* ZnInGaO4 in R3m, Na on In's site: DFT (r2SCAN) distance between Na and its nearest neighbor O in the 0 charge state 2.18 Å, off-center distance of the Na dopant, charge state 0 0.31 Å, distance between Na and its nearest neighbor O in the -1 charge state 2.31 Å, off-center distance of the Na dopant, charge state -1 0.05 Å, distance between Na and its nearest neighbor O in the -2 charge state 2.32 Å, off-center distance of the Na dopant, charge state -2 0.00 Å
* cuprite (Cu₂O), sodium interstitial: DD-RSH-CAM (remark: this charge state isn't settled) distance between Na and its nearest neighbor O in the +1 charge state 2.28 Å, distance between Na and its nearest neighbor O in the 0 charge state 2.22 Å
* corundum-type Ga₂O₃, sodium-on-gallium substitution: DD-RSH-CAM distance between Na and its nearest neighbor O in the +4 charge state 2.04 Å, off-center distance of the Na dopant, charge state +4 0.41 Å, distance between Na and its nearest neighbor O in the +3 charge state 2.03 Å, off-center distance of the Na dopant, charge state +3 0.23 Å, distance between Na and its nearest neighbor O in the +2 charge state 2.04 Å, off-center distance of the Na dopant, charge state +2 0.21 Å
* argutite (GeO₂), sodium-on-germanium substitution: hybrid DFT (HSE06) distance between Na and its nearest neighbor O in the -1 charge state 2.05 Å, off-center distance of the Na dopant, charge state -1 0.00 Å, distance between Na and its nearest neighbor O in the -2 charge state 2.05 Å, off-center distance of the Na dopant, charge state -2 0.03 Å, distance between Na and its nearest neighbor O in the -3 charge state 2.06 Å, off-center distance of the Na dopant, charge state -3 0.00 Å
* sinoite (Si₂ON₂), sodium interstitial: DFT (r2SCAN) (remark: this charge state isn't settled) distance between Na and its nearest neighbor O in the -1 charge state 2.13 Å, distance between Na and its nearest neighbor O in the -2 charge state 2.33 Å
* ζ-Nb₂O₅, sodium interstitial: DFT (r2SCAN) distance between Na and its nearest neighbor O in the +1 charge state 2.05 Å, distance between Na and its nearest neighbor O in the 0 charge state 2.05 Å
* normal spinel Al₂MgO₄, sodium-on-aluminum substitution: hybrid DFT (HSE06) (remark: this charge state isn't settled) distance between Na and its nearest neighbor O in the +2 charge state 2.14 Å, off-center distance of the Na dopant, charge state +2 0.00 Å, distance between Na and its nearest neighbor O in the -1 charge state 2.15 Å, off-center distance of the Na dopant, charge state -1 0.04 Å, distance between Na and its nearest neighbor O in the -2 charge state 2.18 Å, off-center distance of the Na dopant, charge state -2 0.00 Å
* wurtzite BeO in P63mc, interstitial Na: hybrid DFT (HSE06) distance between Na and its nearest neighbor O in the +1 charge state 1.89 Å
* sapphire (Al₂O₃), sodium interstitial: DFT (r2SCAN) (remark: this charge state isn't settled) distance between Na and its nearest neighbor O in the 0 charge state 2.08 Å
* TiZrPb₂O₆ in R3m, sodium-on-zirconium substitution: DD-RSH-CAM (remark: this charge state isn't settled) distance between Na and its nearest neighbor O in the -3 charge state 2.17 Å, off-center distance of the Na dopant, charge state -3 0.16 Å
* rhombohedral YOF, sodium-on-yttrium substitution: DD-RSH-CAM (remark: this charge state isn't settled) distance between Na and its nearest neighbor O in the -2 charge state 2.45 Å, off-center distance of the Na dopant, charge state -2 0.07 Å
* ZrHfO₄ in Cmmm, sodium-on-zirconium substitution: DFT (r2SCAN) distance between Na and its nearest neighbor O in the -2 charge state 2.22 Å, off-center distance of the Na dopant, charge state -2 0.05 Å
* ZrO2 in P42/nmc, interstitial Na: DFT (r2SCAN) distance between Na and its nearest neighbor O in the 0 charge state 2.17 Å
* tetragonal TiBaO₃, sodium-on-titanium substitution: DFT (r2SCAN) (remark: the perfect host is probably unstable at 0 K; this charge state isn't settled) distance between Na and its nearest neighbor O in the 0 charge state 2.05 Å, off-center distance of the Na dopant, charge state 0 0.44 Å, distance between Na and its nearest neighbor O in the -2 charge state 2.18 Å, off-center distance of the Na dopant, charge state -2 0.11 Å
* WO3 in P21/c, interstitial Na: DD-RSH-CAM distance between Na and its nearest neighbor O in the +1 charge state 2.39 Å, distance between Na and its nearest neighbor O in the 0 charge state 2.39 Å
* α-SnO in P4/nmm, Na on Sn's site: hybrid DFT (HSE06) distance between Na and its nearest neighbor O in the -1 charge state 2.29 Å, off-center distance of the Na dopant, charge state -1 0.14 Å
* MgO in Fm-3m, Na on Mg's site: hybrid DFT (HSE06) distance between Na and its nearest neighbor O in the 0 charge state 2.17 Å, off-center distance of the Na dopant, charge state 0 0.05 Å, distance between Na and its nearest neighbor O in the -1 charge state 2.22 Å, off-center distance of the Na dopant, charge state -1 0.00 Å
* hexagonal La₂O₃ in P3̄m1, sodium-on-lanthanum substitution: DFT (r2SCAN) distance between Na and its nearest neighbor O in the 0 charge state 2.24 Å, off-center distance of the Na dopant, charge state 0 0.37 Å, distance between Na and its nearest neighbor O in the -2 charge state 2.32 Å, off-center distance of the Na dopant, charge state -2 0.15 Å
* hafnon (HfSiO₄), sodium interstitial: DD-RSH-CAM distance between Na and its nearest neighbor O in the +1 charge state 1.98 Å
* bixbyite In₂O₃ in Ia3̄, sodium interstitial: DFT (r2SCAN) distance between Na and its nearest neighbor O in the +1 charge state 2.26 Å
* B-Ta₂O₅, sodium interstitial: DFT (r2SCAN) distance between Na and its nearest neighbor O in the +1 charge state 2.05 Å, distance between Na and its nearest neighbor O in the 0 charge state 2.03 Å
* cubic TiSrO₃ in Pm3̄m, sodium-on-titanium substitution: DFT (r2SCAN) distance between Na and its nearest neighbor O in the -1 charge state 2.04 Å, off-center distance of the Na dopant, charge state -1 0.17 Å, distance between Na and its nearest neighbor O in the -2 charge state 2.12 Å, off-center distance of the Na dopant, charge state -2 0.02 Å, distance between Na and its nearest neighbor O in the -3 charge state 2.12 Å, off-center distance of the Na dopant, charge state -3 0.00 Å
* YAG (Y3Al5O12) in Ia-3d, interstitial Na: hybrid DFT (HSE06) distance between Na and its nearest neighbor O in the +1 charge state 1.98 Å, distance between Na and its nearest neighbor O in the 0 charge state 1.99 Å
* bixbyite Y₂O₃, sodium-on-yttrium substitution, 8a site, CN = 6 (O), d_avg = 2.28 Å: DFT (r2SCAN) (remark: this charge state isn't settled) distance between Na and its nearest neighbor O in the +1 charge state 2.25 Å, off-center distance of the Na dopant, charge state +1 0.39 Å, distance between Na and its nearest neighbor O in the -1 charge state 2.37 Å, off-center distance of the Na dopant, charge state -1 0.11 Å
* anatase (TiO₂), sodium interstitial: hybrid DFT (HSE06) distance between Na and its nearest neighbor O in the +1 charge state 2.07 Å